compound & space group & case & method & remark & result \\
\hline
Cu3Sn & Pmmn & D0a, axes ordered b < c < a, [100] tension with all other stress components relaxed to zero & GGA-PBEsol & - & tensile stress (true) at 1% extension 1.15 GPa; tensile stress (true) at 2.5% extension 2.55 GPa; tensile stress (true) at 5% extension 4.36 GPa; tensile stress (true) at 7.5% extension 5.41 GPa; tensile stress (true) at 8.8% extension 5.94 GPa; tensile stress (true) at 10% extension 6.16 GPa \\
titanium aluminide & P4/mmm & L10, [001] uniaxial tension superposed on 2 GPa hydrostatic tension, other stresses relaxed, stress and strain zeroed at the hydrostatic state & GGA-PBEsol & past the first instability in r2SCAN & tensile stress (true) at 35% extension 27.6 GPa; tensile stress (true) at 37.5% extension 27.6 GPa; tensile stress (true) at 40% extension 27.3 GPa; tensile stress (true) at 42.5% extension 26.8 GPa \\